Computed values

Task: estimate the HSE06@PBE result for Ba3SrTa2O9 (P63/mmc).
Answer: calculated energy gap 5.7 eV

Q: What does DFT (LDA) give for CdS (I$\bar{4}$m2, tetragonal) (using the MnS cell parameters) (remark: doubtful)?
A: The electron effective mass m* is 0.15 m_e.
When unstrained CdS (P63mc) is measured, the electron mass is 0.21 m_e (average weighted mass).

Task: estimate the PET-OMat-S (machine-learned potential) result for cubic PbZrO$_3$ (at p = 6 GPa) (remark: without LO-TO splitting).
Answer: top zone-centre optical mode 567 1/cm

Q: What does MACE-MPA-0 (machine-learned potential) give for Pb2ZrSnO6 (R3m)?
A: The lowest q = 0 optical phonon frequency ν$_{opt}$ (minus sign if imaginary) is -84.37 1/cm.

Task: estimate the DFT-PBEsol result for magnesite (MgCO3) (R-3c) (remark: doubtful).
Answer: cell parameter along the c axis 14.93 Å
In the lab, it shows a = 4.633, c = 15.016 Å (magnesite, synthetic).

Task: estimate the SevenNet-l3i5 (machine-learned potential) result for Zr$_2$S$_3$Te (R$\bar{3}$m, rhombohedral).
Answer: lowest q = 0 optical phonon frequency ν$_{opt}$ (minus sign if imaginary) 46.17 1/cm

Task: estimate the revPBE result for PtCu$_3$ (Pm$\bar{3}$m, cubic) (remark: doubtful).
Answer: average v$_F$ 5.906 10⁵ m/s

Q: What does r2SCAN+D3(BJ) give for Ge2SiC (P-6m2) (at 1.5 GPa)?
A: The volume is 20 Å3/atom.

Q: What does DFT-PBE give for TaNb$_5$C$_2$N$_4$ (C2/m, monoclinic) (+1.6% biaxial strain parallel to (010))?
A: The volume is 11 Å3/atom.

Q: What does DFT-PBE give for SnGeTe$_2$ (C2/m, monoclinic) (-1.5% biaxial strain parallel to (100))?
A: The calculated energy gap is 0.0 eV.

Q: What does DFT (LDA) give for LiZn (Pm$\bar{3}$m, cubic)?
A: The incompressibility is 46 GPa.

Task: estimate the PET-MAD-S 1.6 (machine-learned potential) result for SrCaPt$_{10}$ (P6/mmm, hexagonal).
Answer: volume 18 Å3/atom

Task: estimate the LDA+U result for SrCaNb$_2$O$_6$ (P4/mmm, tetragonal).
Answer: N(E$_F$) 0.243 states/eV per atom

Task: estimate the DFT-PBEsol result for CdSnNAs (R3m, rhombohedral).
Answer: calculated energy gap 0.0 eV

Q: What does DFT-PBEsol give for hexagonal La$_2$O$_2$S?
A: The calculated energy gap is 2.9 eV.

Q: What does rigid-ion Morse (force field) give for Mg$_2$ZnO$_3$ (C2/m, monoclinic)?
A: The total energy minus that of the C2/m configuration in which 50% of pairs are unlike is -0.726 meV/atom.

Task: estimate the SevenNet-l3i5 (machine-learned potential) result for WTaGeSi3 (P4mm).
Answer: lowest q = 0 optical phonon frequency ν$_{opt}$ (minus sign if imaginary) 96.40 1/cm

Q: What does rev-vdW-DF2 give for GeSn$_2$C$_3$ (P3m1, trigonal)?
A: The volume is 15 Å3/atom.

Q: What does MACE-MPA-0 (machine-learned potential) give for CrMoN$_2$ (P$\bar{3}$m1, trigonal)?
A: The lowest q = 0 optical phonon frequency ν$_{opt}$ (minus sign if imaginary) is 171.0 1/cm.

Q: What does LDA+U give for LaNbC$_2$ (R$\bar{3}$m, rhombohedral)?
A: The volume is 14 Å3/atom.

Task: estimate the DFT-PBEsol result for CuSn$_4$ (Ccce, orthorhombic) (+1.5% biaxial strain parallel to (010)) (remark: doubtful: the k-mesh, or the interpolation on it, may be too coarse).
Answer: cell parameter along the b axis 11.62 Å, density 7.563 g/cm^3, nearest-neighbor distance averaged over all atoms 2.763 Å, shortest Cu–neighbor distance in the first coordination shell 2.763 Å, longest Cu–X distance (X = first-shell neighbor) 2.792 Å and strain component in the direction normal to (010) -1.673 %

Task: estimate the GW (G0W0 from PBE) result for calcite-type InBO3 (R-3c).
Answer: calculated minimum direct band gap 5.294 eV

Q: What does DFT-r2SCAN give for LuYO$_3$ (P6$_3$/mmc, hexagonal)?
A: The calculated energy gap is 3.6 eV.

Q: What does rev-vdW-DF2 give for PbGeO$_2$ (P4/nmm, tetragonal)?
A: The volume is 18 Å3/atom.

Task: estimate the SevenNet-0 (machine-learned potential) result for HfNiGeSi (Pmn2$_1$, orthorhombic) (-1.2% biaxial strain parallel to (010)) (remark: doubtful: it relaxed to a cell whose proportions differ from the given one's by over 8%).
Answer: strain-induced change in total energy 2.072 meV/atom and half-trace of the in-plane stress tensor (compression negative) -1.705 GPa

Task: estimate the DFT-PBEsol result for NbMoC$_2$ (Pmm2, orthorhombic) (ε$_{biax}$ = +1% in the (001) plane, all other strains zero).
Answer: calculated energy gap 0.0 eV

Task: estimate the DFT-r2SCAN result for CsAgF$_3$ (I4/mcm, tetragonal) (ε$_{biax}$ = +2.4% in the (001) plane, all other strains zero).
Answer: electronic density of states near the Fermi level (within about 0.2 eV) 0.226 states/eV per atom, strain-induced change in total energy 3.588 meV/atom and half-trace of the in-plane stress tensor (compression negative) 1.717 GPa

Task: estimate the SevenNet-0+D3(BJ) (machine-learned potential) result for Ga2SeS (P-6m2).
Answer: isotropic shear modulus μ (Hill approximation) 13.40 GPa, E$_{VRH}$ 34.51 GPa, elastic constant C$_{11}$ 73.93 GPa, elastic constant C$_{12}$ 29.18 GPa, elastic constant C$_{13}$ 5.71 GPa and elastic constant C$_{33}$ 37.92 GPa

Q: What does rev-vdW-DF2 give for WMo$_3$Te$_8$ (Pmm2, orthorhombic) (remark: doubtful)?
A: The hole effective mass m$_h$* harmonically averaged over directions is 1.532 m_e.

Q: What does optB88-vdW give for LaIrSi$_3$ (I4mm, tetragonal)?
A: The calculated energy gap is 0.0 eV.
Experimentally, LaIrSi3 (I4mm) has a band gap of 0 eV (a metal, no gap).

Q: What does DFT-PBE give for a free-standing 2D crystal of GeBi$_2$Te$_4$ (in-plane ε$_{xx}$ = ε$_{yy}$ = +2%)?
A: The strain-induced change in total energy is 5.339 meV/atom and the average in-plane stress σ$_{2D}$ (+ tensile, − compressive) is 1.831 N/m.

Task: estimate the PBE0 result for CsKPb2I6 (P4/mmm).
Answer: calculated minimum direct band gap 2.581 eV